Computed values

Calculations on gaseous GaMe3 (name: trimethylgallium (TMGa)) with r²SCAN-D4//ωB97X-D3(BJ) (remark: not checked against measurements; the ion is at best metastable) yield an adiabatic electron affinity of -0.04 eV and an anion vertical detachment energy of 0.70 eV. Calculations on gaseous SnH3Me (name: trihydrido(methyl)tin) with CCSD(T)//ωB97X-D3(BJ) (remark: not checked against measurements; the ion is at best metastable) yield an adiabatic electron affinity of -0.64 eV and an anion vertical detachment energy of 0.77 eV.